Simulation summary

α-cristobalite SiO2(101) with 4.9 single silanols per nm², reaction O-Mn(EtCp)* + H2 → O-MnH* + EtCpH (co-reactant's ligand exchange; following O-H* + Mn(EtCp)2 → O-Mn(EtCp)* + EtCpH; the grafted Mn is bonded to one O and one OH of the surface), 1.63 nm² cell | RPBE//r2SCAN+rVV10 (remark: r2SCAN+rVV10 missed its lab check on barriers) | surface reaction barrier from the adsorbed reactant, E_act 1.01 eV | ΔETS with reactants at infinite separation as reference 1.14 eV | reverse reaction barrier relative to the adsorbed product state 0.62 eV | overall kinetic barrier for reaction and desorption (largest cumulative climb between any state and a later one) 1.14 eV
B_Si–H complex near the Si(001)/HfO2 interface, 0.0 Å into the amorphous HfO2 from interface 1, the upper (001) face of Si against HfO2 | DFT (r2SCAN) (remark: one site in one model; one charge is only metastable; the passivant doesn't stay bonded at the defect; the same calculation in HSE06 missed its lab check) | energy of the 0/-1 charge transition level above the valence-band maximum of silicon 1.80 eV | energy of the 0/-2 charge transition level above the valence-band maximum of silicon 0.96 eV